Simulation summary

We ran PBEsol on RuCu (P-6m2) and found that its formation energy per atom is 0.34 eV per atom.
When FeCo2Ni (R-3m) is calculated with r²SCAN+rVV10 (remark: doubtful: it includes the strain energy of another functional's geometry), the formation energy per atom is 0.03 eV per atom.
When Ba2ZrTiTe6 (P-3m1) is calculated with PET-OMAD-S (machine-learned potential), the formation energy per atom is -1.13 eV per atom.
When Ni3Al4 (C2/m) is calculated with PBE, the formation energy per atom is -0.39 eV per atom.
We ran r2SCAN on LuTaO4 (P-4m2) and found that its formation energy per atom is -3.32 eV per atom.
When BaCaTi2O6 (I4mm) is calculated with MACE-MPA-0+D3(BJ) (machine-learned potential) (remark: doubtful: it relaxed to a cell whose proportions differ from the given one's by over 8%), the formation energy per atom is -3.31 eV per atom.
When PtCoNi2Si4 (Pm) is calculated with r2SCAN (remark: doubtful: it includes the strain energy of another functional's geometry), the formation energy per atom is -0.52 eV per atom.
We ran WC on layered perovskite Sr2MoO4 (I4/mmm) (remark: doubtful: it includes the strain energy of another functional's geometry) and found that its formation energy per atom is -2.82 eV per atom.
We ran MACE-MPA-0 (machine-learned potential) on romarchite (tin monoxide) (remark: doubtful: it includes the strain energy of another functional's geometry) and found that its formation energy per atom is -1.41 eV per atom. Measurements on it find a formation enthalpy of -280.7 kJ/mol (298 K).
When YIn3N4 (Cmmm) is calculated with MACE-MPA-0 (machine-learned potential), the formation energy per atom is -0.24 eV per atom.
We ran PBE+D3 on Cd2AsI (R3m) (remark: doubtful: it includes the strain energy of another functional's geometry) and found that its formation energy per atom is -0.31 eV per atom.
We ran PBE on Ge2SiN4 (Imma) (remark: doubtful: it includes the strain energy of another functional's geometry) and found that its formation energy per atom is -0.23 eV per atom.